Computed values

HSE06 + spin-orbit coupling predicts that the junction between GaAs₁₋ₓSbₓ (x = 0.4375) and AlAs, (001) orientation, at the in-plane lattice constant of GaAs has a barrier height for electrons going from GaAs₀.₅₆₂₅Sb₀.₄₃₇₅ to AlAs of -0.089 eV, a barrier height for holes going from GaAs₀.₅₆₂₅Sb₀.₄₃₇₅ to AlAs of 1.195 eV, a calculated bandgap of GaAs₀.₅₆₂₅Sb₀.₄₃₇₅ of 0.866 eV and a calculated bandgap of AlAs of 1.971 eV.
HSE06 + spin-orbit coupling gives the junction between InₓAl₁₋ₓP (x = 0.5) and InₓGa₁₋ₓP (x = 0.25), (001) orientation, at the in-plane lattice constant of GaAs a barrier height for electrons going from In₀.₅Al₀.₅P to In₀.₂₅Ga₀.₇₅P of 0.089 eV, a barrier height for holes going from In₀.₅Al₀.₅P to In₀.₂₅Ga₀.₇₅P of -0.369 eV, a calculated bandgap of In₀.₅Al₀.₅P of 2.199 eV and a calculated bandgap of In₀.₂₅Ga₀.₇₅P of 1.919 eV.
HSE06 + spin-orbit coupling predicts that the junction between AlAs₁₋ₓSbₓ (x = 0.4375) and InₓGa₁₋ₓAs (x = 0.875), (001) orientation, at the in-plane lattice constant of InP has a barrier height for electrons going from AlAs₀.₅₆₂₅Sb₀.₄₃₇₅ to In₀.₈₇₅Ga₀.₁₂₅As of -0.993 eV, a barrier height for holes going from AlAs₀.₅₆₂₅Sb₀.₄₃₇₅ to In₀.₈₇₅Ga₀.₁₂₅As of -0.190 eV, a calculated bandgap of AlAs₀.₅₆₂₅Sb₀.₄₃₇₅ of 1.553 eV and a calculated bandgap of In₀.₈₇₅Ga₀.₁₂₅As of 0.369 eV.
HSE06 + spin-orbit coupling gives the junction between In₀.₀₆₂₅Al₀.₇₅Ga₀.₁₈₇₅Sb and GaSb, (001) orientation, at the in-plane lattice constant of GaSb a barrier height for electrons going from In₀.₀₆₂₅Al₀.₇₅Ga₀.₁₈₇₅Sb to GaSb of -0.416 eV, a barrier height for holes going from In₀.₀₆₂₅Al₀.₇₅Ga₀.₁₈₇₅Sb to GaSb of -0.311 eV, a calculated bandgap of In₀.₀₆₂₅Al₀.₇₅Ga₀.₁₈₇₅Sb of 1.317 eV and a calculated bandgap of GaSb of 0.589 eV.